| crystal | space group | system | method | remark | result |
|---|---|---|---|---|---|
| CrAsSe | P213 | - | r2SCAN | without LO-TO splitting | top zone-centre optical mode 273 cm-1 |
| TaNbC$_2$ | P4/nmm | - | HSE06 | doubtful: it includes the strain energy of another functional's geometry | formation energy -0.72 eV/atom |
| Ga$_3$Al$_2$PAs$_4$ | Cm | (010) surface, 4.0 Å thick film | HSE06 | - | γ$_{surf}$ 0.60 J/m^2 |
| In$_3$Al$_4$P$_4$Sb$_3$ | R3m | neutral native aluminum interstitial ($\mathrm{Al_{i}}$), relative to the pure elements, supercell of 42 atoms | HSE06 | doubtful: it includes the strain energy of another functional's geometry | ΔE$_f$ 1.84 eV |
| Hf$_2$TiN$_3$ | P2$_1$/m | substitutional sulfur impurity at the nitrogen site ($\mathrm{S_{N}}$) (next to 5 Hf and 1 Ti), 1 in every 12 substituted | HSEsol | - | density of states N(E) averaged over approximately E$_F$ ± 0.4 eV 0.289 states/eV per atom |
| Ag$_3$Te$_2$ | P-42$_1$m | (101) surface, 8.3 Å thick film | AM05 | - | density of states N(E) averaged over approximately E$_F$ ± 0.2 eV 0.577 states/eV per atom |
| Co$_2$Ag | P-3m1 | (10-10) surface, 6.8 Å thick film | PBEsol | - | magnetization M 1.16 μB/atom |
| La$_6$NbO$_{12}$ | R-3 | (10-11) surface, 13.2 Å thick film | r2SCAN | - | E$_{vac}$ − E$_F$ 5.41 eV |